Computed values

- Nb₂W₃ (I4/mmm), neutral W vacancy defect (Vac_W) (next to 4 Nb and 4 W), in the tungsten-rich limit, using a cell of 25 atoms: LAK (remark: doubtful: it includes the strain energy of another functional's geometry) formation enthalpy 3.2 eV
- ordered Ge₀.₃₇₅Si₀.₆₂₅ (R3m), neutral Si vacancy defect (Vac_Si) (site 5 of 5), in the silicon-rich limit, using a cell of 32 atoms: revPBE (remark: doubtful: it includes the strain energy of another functional's geometry) formation enthalpy 2.9 eV
- LaSbTe (P4/nmm), neutral Te interstitial, 24-atom cell, from the pure elements: DFT-PBE (remark: doubtful) formation enthalpy 3.7 eV
- hexagonal MoTe₂, neutral Mo vacancy defect (Vac_Mo), in the tellurium-rich limit, using a cell of 24 atoms: DFT-PBE (remark: doubtful: it includes the strain energy of another functional's geometry) formation enthalpy 2.2 eV
- β-Li₃Sb, neutral Li vacancy defect (Vac_Li) (next to 4 Li and 4 Sb), in the lithium-rich limit, using a cell of 32 atoms: PW91 (remark: doubtful) formation enthalpy 1.0 eV
- Ti2CN (R-3m), neutral N vacancy, 32-atom cell, from the pure elements: DFT-PBEsol formation enthalpy 2.9 eV
- cristobalite-like BPO₄, neutral B vacancy defect (Vac_B), relative to the pure elements, supercell of 48 atoms: DFT-r2SCAN formation enthalpy 11.9 eV
- Zr₃CN (R3c), neutral C-on-N antisite defect (C_N), relative to the pure elements, supercell of 30 atoms: DFT-PBE formation enthalpy 1.9 eV
- SrGa₂ (P6/mmm), neutral Sr vacancy defect (Vac_Sr), in the strontium-rich limit, using a cell of 24 atoms: DFT-PBEsol formation enthalpy 3.3 eV
- AlTaO4 (C2/m), neutral Ta-on-Al antisite, 36-atom cell, from the pure elements: DFT-r2SCAN (remark: doubtful) formation enthalpy 3.5 eV
- NiAl (R3̄m), neutral Ni-on-Al antisite defect (Ni_Al), in the nickel-rich limit, using a cell of 32 atoms: DFT-PBE formation enthalpy -0.5 eV
- WMoO6 (P4/n), neutral W vacancy, 32-atom cell, from the pure elements: DFT-PBEsol formation enthalpy 16.8 eV
- Li₂Mg (Cmcm), neutral Li-on-Mg antisite defect (Li_Mg), in the lithium-rich limit, using a cell of 36 atoms: PBE+D3(BJ) (remark: doubtful: it includes the strain energy of another functional's geometry) formation enthalpy 0.0 eV
- ordered Ga₀.₇₅Al₀.₂₅N (P3m1), neutral interstitial Ga (Gaᵢ), relative to the pure elements, supercell of 32 atoms: DFT-PBE formation enthalpy 9.1 eV
- PbSnSe₂ (R3̄m), neutral Li interstitial defect (Liᵢ), relative to the pure elements, supercell of 28 atoms: revPBE (remark: doubtful: it includes the strain energy of another functional's geometry) formation enthalpy 0.0 eV
- dhcp Al (P6₃/mmc), neutral monovacancy (Vac_Al) (site 2 of 2), relative to the pure elements, supercell of 36 atoms: DFT-r2SCAN (remark: doubtful) formation enthalpy 0.9 eV
- KBa₄Sb₃O (I4/mcm), neutral O vacancy defect (Vac_O), relative to the pure elements, supercell of 36 atoms: DFT-PBE formation enthalpy 5.3 eV
- RuCuAl₄ (I422), neutral Cu vacancy defect (Vac_Cu), relative to the pure elements, supercell of 24 atoms: MACE-MPA-0 (machine-learned potential) formation enthalpy 0.9 eV
- InAlSb2 (P-4m2), neutral In-on-Sb antisite, 32-atom cell, from the pure elements: DFT (LDA) (remark: doubtful: it includes the strain energy of another functional's geometry) formation enthalpy 1.8 eV
- Nb3MoS4Se4 (Pm), neutral Se vacancy (site 2 of 4), 24-atom cell, from the pure elements: PET-OMat-S (machine-learned potential) (remark: doubtful: it includes the strain energy of another functional's geometry) formation enthalpy 2.8 eV
- Mo6SnS8 (R-3), neutral H interstitial, 30-atom cell, from the pure elements: DFT-PBE formation enthalpy 0.5 eV
- Sn4S5Se3 (P3m1), neutral Sn-on-Se antisite (site 3 of 3), 36-atom cell, from the pure elements: r²SCAN+rVV10 (remark: doubtful: it includes the strain energy of another functional's geometry) formation enthalpy 1.7 eV
- antifluorite K₂PtCl₆, neutral Pt vacancy defect (Vac_Pt), relative to the pure elements, supercell of 36 atoms: DFT-PBE (remark: doubtful: it includes the strain energy of another functional's geometry) formation enthalpy 6.1 eV
- fcc Ti, neutral interstitial Ti (Tiᵢ), relative to the pure elements, supercell of 27 atoms: GFN1-xTB (tight binding) formation enthalpy 5.6 eV
- LaYAl₆ (P6̄m2), neutral interstitial Al (Alᵢ), relative to the pure elements, supercell of 48 atoms: DFT-PBE (remark: doubtful: it includes the strain energy of another functional's geometry) formation enthalpy 2.3 eV
- Ga₂NAs (P3m1), neutral Ga-on-As antisite defect (Ga_As), relative to the pure elements, supercell of 36 atoms: DFT-PBE (remark: doubtful: it includes the strain energy of another functional's geometry) formation enthalpy 0.7 eV
- ordered Sn₀.₅Ge₀.₅ (Pmma), neutral Sn-on-Ge antisite defect (Sn_Ge), in the germanium-rich limit, using a cell of 32 atoms: DFT-PBE formation enthalpy -0.2 eV
- WSSe (Pm), neutral S vacancy defect (Vac_S) (site 4 of 4), relative to the pure elements, supercell of 24 atoms: optB88-vdW (remark: doubtful: it includes the strain energy of another functional's geometry) formation enthalpy 3.5 eV
- PbSnS₂ (Amm2), neutral Sn-on-S antisite defect (Sn_S) (5-fold site), relative to the pure elements, supercell of 24 atoms: r²SCAN+rVV10+SOC (remark: doubtful: it includes the strain energy of another functional's geometry) formation enthalpy 2.7 eV
- zinc-blende GaP (F-43m), neutral P-on-Ga antisite, 32-atom cell, P-rich: r²SCAN+D3(BJ) (remark: doubtful: it includes the strain energy of another functional's geometry) formation enthalpy 2.2 eV
- AgReO4 (I41/a), neutral Ag vacancy, 24-atom cell, from the pure elements: SevenNet-0 (machine-learned potential) formation enthalpy 0.7 eV
- Zn₃Al₂SnO₈ (Cm), neutral O vacancy defect (Vac_O) (site 8 of 8), relative to the pure elements, supercell of 28 atoms: DFT-r2SCAN formation enthalpy 4.4 eV